Simulation summary

crystal  space group  case  functional  remark  result
amorphous In-Ga-Zn oxide (In:Ga:Zn = 1:4:1)  -  O atom (bonded to 1 In and 2 Ga; 3.12 Å from the defect) at an O vacancy holding one H (charge +1; as H on metal; the missing O was bonded to 3 Ga; nearest metals Ga at 1.8 Å, Ga at 2.3 Å, Ga at 2.8 Å, Ga at 3.0 Å and Ga at 3.1 Å)  r2SCAN meta-GGA  such values missed their lab check; a learned potential made the glass  ¹⁷O NMR quadrupolar coupling parameter C_Q 5.33 MHz; η (EFG) 0.81
the gas-phase reaction SeMeBr → SeMe + Br  -  -  ωB97M(2)//PBE0-D3(BJ)  -  bond strength as the dissociation enthalpy at T = 298 K 214.7 kJ mol⁻¹
gas-phase release of a singly charged hydrogen cation from ReH3⁺ to form ReH2  -  -  ωB97M-V//ωB97X-D3(BJ)  not checked against measurements; a ground state's spin is unsure  dissociation energy at 0 K 8.41 eV
cyclo[C(CH2CH3)(SiI3)CHCHCHCH]* → EtCp* + SiI3* on Si-terminated CoSi2(111)  -  -  harmonic transition-state theory on rev-vdW-DF2  this method missed its lab check on barriers  lg(k_fwd/s⁻¹) at 200 °C 4.3; lg(k_fwd/s⁻¹) at 300 °C 5.7; lg(k_fwd/s⁻¹) at 400 °C 6.7; log₁₀(k_−1/s⁻¹), reverse step, per site with θ = 1 for each reacting adsorbate, T = 300 °C -6.5; log10 of the reactive sticking coefficient at 300 °C -6.2
process SbS2(g) + e⁻ → SbS(g) + S⁺(g) + 2e⁻  -  -  PBE0-D3(BJ)//ωB97X-D3(BJ)  not checked against measurements  0 K thermochemical threshold energy 12.97 eV
GaAl7N8  Cm  Sn on Al's site, an ordered alloy, on the 4b site with 4 N neighbours at a mean 1.89 Å, in the growth that favours it most, with chemical potentials relative to the elements of 0 eV for Sn and -2.23 eV for Al  r2SCAN with HSE06 band edges  not checked against measurements  formation energy (charge +1, Fermi level at VBM) -0.69 eV; formation energy (charge -1, Fermi level at VBM) 8.26 eV; formation energy (charge -2, Fermi level at VBM) 14.05 eV; defect formation enthalpy with the Fermi energy at midgap 1.92 eV
gaseous TiCl4  -  name: titanium tetrachloride  B2GP-PLYP-D3(BJ)//ωB97X-D3(BJ)  not checked against measurements  IP_ad 11.29 eV; VEA 2.07 eV; AEA 2.64 eV; anion vertical detachment energy 3.03 eV
the Si adatom on Ni-terminated δ-Ni2Si(100)  -  ideal cut, lowest-energy termination  DFT (PBEsol)  the same calculation in r2SCAN missed its lab check on pure metals' adatoms  E_m (∥ [010]) 0.93 eV; activation energy for diffusion along [010] (formation + migration), stoichiometric crystal at 300 °C 1.48 eV; migration barrier perpendicular to [010] 0.78 eV; diffusion activation energy Q = E_f + E_m across [010], stoichiometric crystal at 300 °C 1.34 eV
o-hafnium dioxide  Pca2_1  migration of the H interstitial, path: the lowest for long-range travel along one line, charge +1  r2SCAN meta-GGA  a rival form or path lies close; not checked against measurements  lowest principal value of the migration dipole tensor, P_saddle − ⟨P_ground⟩ with the ground state averaged over its orientations (positive when it dilates the lattice) -1.9 eV; intermediate principal value of the saddle-point elastic dipole tensor relative to the orientation-averaged ground state (positive = expansive) -1.6 eV; largest principal value of the saddle-point elastic dipole tensor relative to the orientationally averaged ground-state dipole tensor (positive for lattice expansion) 5.2 eV
low-density a-InGaZnO4 (ρ = 5.53 g/cm³)  -  Zn atom (neighbours O at 1.93, 1.93, 2.15 and 2.27 Å; H at 1.80 Å; nearest metal Zn at 2.96 Å; 1.8 Å from the defect) at interstitial H (charge 0; as H on metal; nearest metals Zn at 1.8 Å, Zn at 1.8 Å, Zn at 2.5 Å, Zn at 2.6 Å and Ga at 2.8 Å)  LAK on r2SCAN geometries  a learned potential made the glass; the structure isn't a minimum in HSE06; this form is never the stable one in HSE06  s-orbital spin population in the atom's PAW sphere -0.005 electrons; on-site p spin magnetisation within the PAW radius 0.017 electrons; atomic d spin population ρ_d within the PAW radius 0.046 electrons
reaction of adsorbed cyclo[CCH2CH2CH(O)CHCH2CH2CH] with adsorbed O to adsorbed cyclo[CCH(O)CH2CH2CCHCH2CH2] and OH on Ru(0001)  -  -  harmonic transition-state theory on rev-vdW-DF2  this method missed its lab check on barriers  lg(k_f/s⁻¹) at 200 °C, site-normalised, unit coverages -0.2; lg(k_f/s⁻¹) at 300 °C, site-normalised, unit coverages 2.2; lg(k_f/s⁻¹) at 400 °C, site-normalised, unit coverages 3.8; log₁₀(k_−1/s⁻¹), reverse step, per site with θ = 1 for each reacting adsorbate, T = 300 °C 5.9
gas-phase formation of SiHCl2OCH3 and H2 from SiH2Cl2 and CH3OH by protonolysis  -  -  transition-state theory with Eckart tunneling on CCSD(T)//ωB97X-D3(BJ)  the same calculation in ωB97M-V missed its lab check on rates  log10 k_HPL at 100 °C (k in cm³/molecule/s) -30.5; log10 k_HPL at 200 °C (k in cm³/molecule/s) -27.2; log10 k_HPL at 300 °C (k in cm³/molecule/s) -24.9; log10 k_HPL at 400 °C (k in cm³/molecule/s) -23.3
a single Sb adatom on Cu(100)  -  -  transition-state theory on PBEsol with r2SCAN+rVV10's prefactor  the same calculation in r2SCAN+rVV10 missed its lab check on barriers; the prefactor is assumed, and may be tenfold off  adatom-surface atom exchange rate per path at 25 °C 0.00010 s⁻¹; adatom-surface atom exchange rate per path at 100 °C 0.21 s⁻¹; adatom-surface atom exchange rate per path at 250 °C 1200 s⁻¹; adatom-surface atom exchange rate per path at 400 °C 140000 s⁻¹
In-Ga-Zn oxide (amorphous, 1:3:2 metal atomic ratio)  -  O atom (bonded to 1 In and 2 Ga at 1.86 to 2.22 Å), melt-quench model no. 4, without defects  HSE06 on r2SCAN geometries  such values missed their lab check; a learned potential made the glass  ¹⁷O NMR quadrupolar coupling parameter C_Q 5.88 MHz
MeOH adsorbed on α-cristobalite SiO2(101) with 4.9 F per nm²  -  coverage 0.61 per nm², intact  RPBE-D3//r2SCAN+rVV10  not checked against measurements  adsorption energy (negative if bound) -0.32 eV
Co native oxide surface model: wurtzite CoO(0001), 5.7 OH/nm², all bridging  -  reaction [C2H3O2]* + Ru(EtCp)2 → EtCp* + [C2H3O2]Ru(EtCp)* (Ru(EtCp)2 = bis(ethylcyclopentadienyl)ruthenium) at a full inhibitor layer of acetic acid (bound by AcOH + OH* → C2H3O2* + H2O; 5.7 per nm²), A = 1.40 nm², P = 10 Pa  transition-state theory on r2SCAN+rVV10  not checked against measurements; from a constrained structure, not a true saddle; with estimated vibrations  log10 of the attempt frequency for reaction from the adsorbed state in s⁻¹ at 250 °C 13.2; log10 of the forward rate constant from the adsorbed state (s⁻¹) at 250 °C -29.0